BaCrF6 in R-3m, at 8 GPa; SOGGA11; net magnetic moment: 0.2 μB per atom
intermetallic Cr2NiPt5 in #139; rev-vdW-DF2; net magnetic moment: 0.6 μB per atom
intermetallic Ca2CoNiIn4 in #38, fixed Ca2NiAuIn4 cell; v2-sregTM; net magnetic moment: 0.2 μB per atom
Ce2CuO4 (cerium copper oxide) in #64; DFT (r2SCAN); net magnetic moment: 0.2 μB per atom